Computed values

reaction MoH2(cyclo[CCHCHCHCH])(Cp)* → MoH2(Cp)* + cyclo[CCHCHCHCH]* on Si-terminated Mo5Si3(110); rev-vdW-DF2; d(Mo–C) at the transition state for the bond being cleaved: 2.99 angstrom; TS imaginary mode frequency with a frozen slab (absolute value): 110 cm^-1; net atomic Bader charges summed over the adsorbate in the transition state: -1.38 e; ΔZPE‡ (forward): -0.02 eV